Calculated properties

## near-interface hydrogen interstitial in a-SiO₂/ML-MoS₂, depth 0.4 Å in 1L-MoS₂ (from interface 1), 1 O neighbours at q = +1, 1 S neighbours at q = -1
TASK results
remark: one site in one model; a metastable level in HSE06; the same calculation in HSE06 missed its lab check
Fermi level at the 0/-1 charge-state crossover, relative to the monolayer MoS₂ VBM: 1.66 eV

## interstitial H near the interface of amorphous Al2O3 on monolayer MoS2, 0.4 Å into the monolayer MoS2 from interface 2, bonded to 1 O at charge +1, bonded to 1 Al at charge -1
TASK results
remark: one site in one model; one charge is only metastable; not converged with the cell's size; its depth differs with its charge; the same calculation in HSE06 missed its lab check
Fermi level at the 0/-1 charge-state crossover, relative to the monolayer MoS₂ VBM: -0.14 eV

## missing sulfur atom with 2 added hydrogen atoms near the monolayer-MoS₂/amorphous-HfO₂ interface, 1.5 Å from interface 1 in monolayer MoS₂
HISS results
remark: one site in one model; the passivant doesn't stay bonded at the defect; its depth differs with its charge; the same calculation in HSE06 missed its lab check
Fermi level at the +3/+2 charge-state crossover, relative to the monolayer MoS₂ VBM: 0.01 eV